Calculated properties

* cubic yttrium oxide in Ia-3, No. 206, Hf_Y-v_O, defect charge -1, Y site with CN = 6, host d(Y–O) = 2.25–2.33 Å: r2SCAN meta-GGA (remark: such values missed their lab check, which had only other elements) initial-state Y 3d core-level binding energy shift relative to the pristine crystal for an atom 2.8 Å from the defect center -0.13 eV, initial-state Y 3d core-level binding energy shift relative to the pristine crystal for an atom 2.9 Å from the defect center -0.10 eV, initial-state Y 3d core-level binding energy shift relative to the pristine crystal for an atom 3.2 Å from the defect center -0.17 eV, initial-state Y 3d core-level binding energy shift relative to the pristine crystal for an atom 3.5 Å from the defect center -0.12 eV, initial-state Y 3d core-level binding energy shift relative to the pristine crystal for an atom 3.9 Å from the defect center -0.11 eV, initial-state Y 3d core-level binding energy shift relative to the pristine crystal for an atom 4.0 Å from the defect center -0.29 eV